Simulation summary

formula & system & method & Q_Bader of Ru (ground state) [e] & Ru Bader charge (core-hole state, incl. hole charge) [e] \\
\hline
Ru(0001), with a quarter layer of O in hcp hollows (2×2) & surface Ru atom (bonded to H and 9 Ru; 1.2 Å below the adsorbate-free surface's top heavy atom; one of 2 alike) beside intact adsorbed ZrCp(NMe2)3, coverage 0.99 per nm² & r²SCAN on r²SCAN+rVV10 geometries & 0.01 & -0.27 \\